According to a test of r2SCAN+U's magnetic order (no splitting calculated), NiNb₂O₆ in Pbcn has a mean AM spin splitting at the HSE06 level of 0.000 eV.